Computed values

RPBE predicts that monoclinic NbPSe in C2/m, No. 12 has a density of states within about 0.4 eV of the Fermi energy of 0.499 states/eV per atom.
DFT-PBE gives a (0 1 0)-oriented surface of orthorhombic LiBC5 in Amm2, No. 38 (7.6 Å thick film) an electron affinity χ of 4.7 eV.
DFT-PBEsol gives the (001) surface of FeF2 in P42/mnm (4.2 Å film) (remark: not the ground state) a computed energy band gap of 0.0 eV.
DFT (LDA) gives a two-dimensional structure of PtSnS2Se2 an ionisation energy of 5.7 eV.
rev-vdW-DF2 predicts that orthorhombic Ge2SSe in Pmn21, No. 31 has a cell parameter a of 3.786 angstrom, a cell length b of 10.77 angstrom and a unit-cell parameter c of 4.356 angstrom.
rigid-ion Morse (force field) predicts that the (001) surface of MgTiO3 in C2/m (17.8 Å film) has a surface energy γ of 1.0 J/m².
vdW-DF predicts that the (11-20) surface of WMoC in P3m1 (4.5 Å film) (remark: doubtful: it includes the strain energy of another functional's geometry) has a surface energy γ of 3.0 J/m².
DFT-PBE predicts that N substituting for C in rhombohedral CrTiC2 in R-3m, No. 166 (1 out of 14) (remark: doubtful) has an energy of substitution of -1.5 eV.
r²SCAN+rVV10 gives a (0 0 1)-oriented surface of orthorhombic MnLaSi2 in Cmcm, No. 63 (6.0 Å thick film) a density of states within about 0.2 eV of the Fermi energy of 0.328 states/eV per atom, a spin polarization P close to the Fermi level of -34.92 % and a maximum atom-resolved spin moment of 3.127 Bohr magnetons.
Experimentally, FeB (Pnma) has a saturation moment per atom of 0.56 μB (FeB type, bulk magnetic measurements). DFT (LDA) gives beta-FeB in Pnma a net magnetization of 0.5 μ_B/atom.
DFT (LDA) gives a two-dimensional structure of tetragonal iron monosulfide in P4/nmm, No. 129 (layer count 3) (remark: doubtful) a density of states within about 0.2 eV of the Fermi energy of 0.530 states/eV per atom.
r²SCAN+rVV10 predicts that a sheet of CdMnCl4 in P2/m (1 layer) has a maximum atom-resolved spin moment of 4.535 Bohr magnetons.